crystal, symmetry, case, functional, remark, result
"AlN(10-10), with one OH on each top Al and one H on each top N", -, "C atom (bonded to 3 H and Ga; one of 3 alike) of intact adsorbed GaMe3, coverage 1.08 per nm²", PBEsol ΔSCF on r²SCAN+rVV10 geometries, "its lab check passed, but had no case like this; the surface is metastable, as it has a lower form", "E_B(C 1s) (adsorbate-free surface E_vac = 0, calibrated to one experimental line) 287.94 eV"
interstitial O near the SiO2/Al0.25Ga0.75N interfaces on both polar faces, -, "0.4 Å into the amorphous SiO2 from interface 2, the N face, (000-1), of Al0.25Ga0.75N against SiO2, bonded to 1 N + 1 Si at charge +1, bonded to 1 Al + 1 Ga + 1 Si at charge -2", HSE, one site in one model; not converged with the cell's size; this method missed its lab check, "disproportionation energy U_eff for 2 D^q → D^(q+1) + D^(q−1), q = -1 -1.00 eV"
corundum (alumina), -, "Cu–C complex (Cu_i–C_O), charge 0, spin 1/2, about C1 symmetry, nucleus: Cu with 1 C at 1.91 Å, 5 O at 2.04 to 2.10 Å and 2 Al at 2.21 to 2.23 Å, part of the defect and with the most spin", PBEsol on HSE06 geometries, not checked against measurements, copper-63 quadrupolar coupling constant -30.5 MHz
InAlP2, P-4m2, Cu on In's site, HSE, -, nearest-neighbor Cu-P distance (charge state 0) 2.35 Å; off-center displacement of Cu (charge state 0) 0.01 Å; nearest-neighbor Cu-P distance (charge state -1) 2.35 Å; off-center displacement of Cu (charge state -1) 0.01 Å; nearest-neighbor Cu-P distance (charge state -2) 2.34 Å; off-center displacement of Cu (charge state -2) 0.01 Å
Ga-Zn-O in the amorphous phase (Ga:Zn at. ratio 1:5), -, "O atom (neighbours Zn at 1.90 Å (which has 3 O), Zn at 1.92 Å (3 O), Zn at 1.97 Å (4 O), Zn at 2.08 Å (4 O); 2.61 Å from the defect) at an O vacancy (charge +2; the missing O was bonded to 1 Ga and 3 Zn; nearest metals Zn at 2.3 Å, Zn at 2.4 Å, Ga at 2.7 Å, Zn at 2.7 Å and Zn at 3.2 Å)", r²SCAN with a full core hole, such values missed their lab check; a learned potential made the glass, chemical shift of the O K absorption edge onset vs. the same atom with the defect absent 0.19 eV; O K-edge XAS centroid shift vs. the same atom in the defect-free structure -0.19 eV
non-crystalline Ta48C12N40, -, structure obtained by quenching the liquid, GGA-PBEsol, some light atoms bonded to each other; a learned potential made the glass, typical nearest C–C distance 3.09 Å; typical C-to-nearest-N distance 2.79 Å; typical C-to-nearest-Ta distance 2.10 Å; typical nearest N–N distance 2.67 Å; typical N-to-nearest-Ta distance 2.03 Å; typical nearest Ta–Ta distance 2.86 Å
amorphous InGaZnO_x (In/Ga/Zn molar ratio 2/3/1), -, "Ga atom (bonded to 5 O; 3.95 Å from the defect) at an O vacancy (charge +2; the missing O was bonded to 1 In, 1 Ga and 1 Zn; nearest metals Zn at 2.3 Å, In at 2.4 Å, Ga at 2.6 Å, In at 3.0 Å and In at 3.2 Å)", r²SCAN, "not checked against measurements; a learned potential made the glass; includes a lasting rearrangement of the glass; without the cell's charged background, about 0.2 eV higher per unit of positive charge; with the core hole its sign may differ", initial-state gallium 1s core-electron binding energy minus its mean value in the film without defects 0.24 eV; initial-state gallium 1s core-electron binding energy minus that of the same atom without the defect 0.52 eV
anatase TiO2 (I41/amd) with Ta on 1.56% of the Ti sites (4.6×10²⁰ cm⁻³), -, "periodic array of neutral dopants, at the undoped r2SCAN lattice, no spin-orbit coupling", LAK on r²SCAN geometries, not checked against measurements, "E_F relative to the CB edge (undoped host, rigid bands, equal number of added electrons) 0.206 eV; D(E_F) for rigid bands of the pure host at matched electron density 3.7e+21 per eV per cm³"
initially clean Ir(100) after adsorption of 0.9 F atoms per nm², -, "removal of one surface atom as Ir(g), surface unit cell of 1.18 nm²", RPBE//r²SCAN+rVV10, not checked against measurements; an upper bound, "energy cost of removal at the easiest site found, with any ligands abstracted from the surface 6.82 eV"
amorphous InGaZnO4 with a low mass density of 4.75 g cm⁻³, -, "O atom (neighbours Ga at 1.90 Å (which has 5 O), Zn at 1.92 Å (4 O), In at 2.12 Å (5 O)), undefected host, quenched structure no. 5, broadening width 1 eV, energies corrected to reproduce the experimental peak in ZnO", LAK with a full core hole on r²SCAN geometries, not checked against measurements; a learned potential made the glass, absolute height of the 1st of 3 peaks in the oxygen K-edge absorption spectrum 1.10 Mb; absolute height of the 2nd of 3 peaks in the oxygen K-edge absorption spectrum 0.76 Mb; O K-edge absorption cross section at the 3rd of 3 peaks 0.44 Mb
CH3C(O)2CHC(CH)O* → CH3C(O)2CHC(C)O* + H* on Rh(100), -, -, RPBE//rev-vdW-DF2, -, "E_TS − E_IS, with the adsorbed reactant as initial state 0.71 eV"
an N vacancy near the interface of pseudomorphic Al0.5Ga0.5N on GaN(0001), -, "6.1 Å into the Al0.5Ga0.5N from interface 1, the Ga face, (0001), of GaN against Al0.5Ga0.5N, at a site bonded to 2 Al + 2 Ga, Fermi level at the VBM of GaN, against N2 molecules", r²SCAN, one site in one model; not checked against measurements, formation energy for a defect charge of +3 2.61 eV; formation energy for a defect charge of +2 2.58 eV; formation energy for a defect charge of +1 2.56 eV; formation energy for a defect charge of 0 5.20 eV; formation energy for a defect charge of -1 8.22 eV
H interstitial near the Al2SiO5/GaN(0001) interface, -, "0.3 Å from interface 2 toward the GaN bulk, N-polar GaN(000-1) in contact with Al2SiO5, +1 charge state bonded to 1 N, -1 charge state bonded to 1 Si", HISS, one site in one model; the same calculation in HSE06 missed its lab check, +1/-1 CTL relative to the GaN VBM 3.40 eV
a free-standing (010) film of 5 cation layers cut from antipolar orthorhombic (Pbca) HfO2, -, "indexed on a 10.0 × 5.2 × 5.0 Å cell, bare", PBEsol on r²SCAN+rVV10 geometries, not checked against measurements; it may have no barrier to the lower form; only metastable, surface energy (mean of both faces) 1.8 J/m^2; energy above the bulk monoclinic (P21/c) polymorph 612.4 meV per cation; magnitude of the vacuum-level offset between the two faces 0.00 eV
O vacancy decorated with 2 H atoms near the amorphous ZrO2/amorphous SiO2 interface, -, "a-ZrO2 side of interface 1, d = 1.2 Å", HISS, one site in one model; not checked against measurements, "total binding energy with respect to 2 isolated H atoms (positive = stable), with the charge state held at +1 4.84 eV; total binding energy with respect to 2 isolated H atoms (positive = stable), with the charge state held at 0 5.94 eV; total binding energy with respect to 2 isolated H atoms (positive = stable), Fermi level at the a-ZrO2 conduction band edge 5.94 eV"
Ga vacancy containing extra H near the interface of amorphous HfO2 on amorphous InGaZnO4, -, "a-InGaZnO4 side of interface 1, d = 1.0 Å", TASK, one site in one model; the glass itself may hold the carrier; includes a wider rearrangement of the stack; an unsure charge correction; its depth differs with its charge; the same calculation in HSE06 missed its lab check, (+3/+1) charge transition level above the VBM of amorphous InGaZnO4 0.46 eV; (+1/0) charge transition level above the VBM of amorphous InGaZnO4 0.76 eV
decomposition of Ni(CH2CHCH2)2* to Ni(CH2CHCH2)(CH2CCH2)* + H* over silicon-terminated NiSi2(111) with preadsorbed nickel (15.6 atoms/nm²), -, 1.15 nm² surface supercell, optB88-vdW//rev-vdW-DF2, the same calculation in rev-vdW-DF2 missed its lab check on clean surfaces' barriers, apparent activation energy relative to the gas-phase reactant -1.37 eV
clean (0001) surface of β-Si3N4, -, "surface Si atom (bonded to 3 N, and to C of the adsorbate; 0.2 Å below the adsorbate-free surface's top heavy atom) beside reacted SiH(NMe2)3 (split into C6H18N3Si (on N and Si) and H (on N)), at a coverage of 0.67/nm²", r²SCAN ΔSCF on r²SCAN+rVV10 geometries, "its lab check passed, but had no case like this; the surface is metastable, as it has a lower form; other products may be lower", "E_B(Si 2p3/2) (adsorbate-free surface E_vac = 0, calibrated to one experimental line) 105.96 eV; Si 2p3/2 binding energy shift relative to the substrate peak -0.85 eV; initial-state component of the Si 2p3/2 binding energy shift with respect to the substrate line -0.83 eV; relaxation contribution to the Si 2p3/2 chemical shift with respect to the substrate peak -0.02 eV"
molybdenum phosphide, P-6m2, Fe_i migration, r²SCAN, -, "Q_Bader(Fe), lowest-energy state -0.23 e; μ(Fe) in the lowest-energy state 1.12 μB; ground-state relaxation volume 12.9 Å³; shortest Fe–P interatomic distance in the most stable configuration 2.05 Å; shortest Fe–Mo interatomic distance in the most stable configuration 2.54 Å"
bare Ta(110) slab, -, "surface Ta atom (bonded to 10 Ta, and to F of the adsorbate; 0.1 Å above the adsorbate-free surface's top heavy atom; one of 4 alike) beside reacted XeF2 (split into Xe (with no bond to the surface) and 2 × F (on Ta)), at a coverage of 0.81/nm²", r²SCAN+rVV10, other products may be lower, shortest Ta-Ta bond distance 2.78 Å; upper end of the Ta–Ta bond-length range 3.31 Å; Ta–F(ads) bond length 2.31 Å
adsorbate-free α-quartz SiO2(0001) slab capped by siloxane linkages, -, "reaction WF6 → WF5* + F* (dissociative adsorption), 1.44 nm² surface cell", RPBE//r²SCAN+rVV10, r2SCAN+rVV10 missed its lab check on barriers; may be largely strain, intrinsic activation energy (adsorbed state to transition state) 3.33 eV; TS energy relative to isolated reactants 3.49 eV; overall kinetic barrier (largest E_later − E_earlier over all pairs of states) 3.49 eV
glassy TiSi2O6, -, "reaction Si-O + NH3 → Si-NH2 + H-O of one molecule with one Si-O bond, one scissile bond (1.64 Å, chosen for a low TS), attacked Si center bound to 4 O, leaving-group O to 1 Si and 1 Ti at 140° to the scissile bond", transition-state theory on r²SCAN+rVV10, "not checked against measurements; a learned potential made the glass; other bonds change too; may be several orders of magnitude too high; the search is unsure in glasses with a metal; rough, as the saddle's unstable mode wasn't resolved; no tunnelling or back reaction", log10 of the number of reactions per bond per second at 25 °C when equilibrated with the gas at 1 bar -5.5
F diffusion along the (11-22)[1-100] symmetric tilt grain boundary in hcp Ru, -, -, GGA-PBEsol, the same calculation in r2SCAN missed its lab check, substitutional F energy relative to the most stable F site there 0.00 eV; relative stability of the F interstitial (energy above the lowest-energy F state there) 1.00 eV
LiF(100), -, "ligand transfer F* + Hhfac → hfac* + HF, which hands hfac to a top Li atom (originally bonded to 5 F), surface unit cell of 1.18 nm²", RPBE//r²SCAN+rVV10, r2SCAN+rVV10 missed its lab check on barriers; a lower path may exist; no saddle was found; the barrier may be largely the molecule's release from another site; the product has a lower form, barrier height measured from the adsorbed state 1.06 eV